Computed values

| compound | symmetry | theory | electron band mass [m_e] |
|---|---|---|---|
| PtBr3 (platinum tribromide) | R-3, no. 148 | r²SCAN+rVV10 | 3.30 |